Simulation summary

formula  system  functional  remark  result
Mo(CH2CHCH2)Cp(CO)2 adsorbed on Mo(110) precovered with 4.6 H per nm²  1.75 nm² surface supercell  optB88-vdW//rev-vdW-DF2  the same calculation in rev-vdW-DF2 missed its lab check on clean surfaces; a bond is so stretched that an adsorbate may be little more than its pieces; an adsorbed state may be short-lived; it may split as it lands  ΔE_ads relative to the clean surface (positive = weaker adsorption) 0.09 eV
amorphous indium gallium zinc oxide with an atomic ratio of In:Ga:Zn = 3:1:1  O atom (of a hydroxyl; neighbours In at 2.13 Å (which has 6 O), In at 2.18 Å (6 O), In at 2.25 Å (6 O); H at 0.975 Å; 0.98 Å from the defect) at interstitial H (charge +1; as a hydroxyl; nearest metals In at 2.4 Å, In at 2.5 Å, In at 2.6 Å, Ga at 3.1 Å and In at 3.1 Å), broadened by 1 eV, energy scale aligned to the experimental peak of ZnO  r²SCAN with half a core hole  such values missed their lab check; a learned potential made the glass  O K-edge XANES onset energy at σ = 0.25 Mb 534.10 eV; center of gravity of the O K-edge absorption from 528 to 548 eV 540.15 eV; O K-edge XAS peak position (1st of 2 peaks) 536.6 eV; energy of the 2nd of 2 peaks in the O K-edge XANES 540.0 eV